DFT results

Calculations on Sc at the Σ9 symmetric tilt GB in bcc Mo with boundary plane (114) and tilt axis [1$\bar{1}$0] (occupying Mo lattice sites, 4.75 solutes per nm²) with DFT (r2SCAN) yield a nearest-neighbor Sc-Mo distance (shortest) of 2.72 angstrom, a Bader charge on the scandium solute of 1.52 e and a grain boundary expansion relative to the clean boundary, measured along the boundary normal of 0.15 angstrom.